DFT results

Q: What does r²SCAN give for Nb on Si's site in α-Si3N4 [P31c] (on the 6c site with 4 N neighbours at a mean 1.74 Å)?
A: The nearest-neighbor Nb-N distance (charge state -3) is 2.02 Å and the magnitude of the Nb displacement from its lattice site for defect charge -3 is 0.37 Å.

Task: estimate the DD-RSH-CAM result for Nb on B's site in h-BN [P63/mmc].
Answer: nearest-neighbor Nb-N distance (charge state -1) 1.98 Å, magnitude of the Nb displacement from its lattice site for defect charge -1 1.28 Å, nearest-neighbor Nb-N distance (charge state -2) 2.03 Å and magnitude of the Nb displacement from its lattice site for defect charge -2 1.39 Å